reaction Mo(N(CH3)2)2(NH)* → Mo(N(CH3)2)2* + NH* on Mo/N-terminated β-Mo2N(001) by rev-vdW-DF2 → Mo-N distance in the transition state (breaking bond) 3.18 Å, magnitude of the transition state's imaginary frequency (rigid slab) 67 cm-1, net Bader charge on the adsorbate in the transition state -1.10 e, zero-point correction to the forward barrier -0.04 eV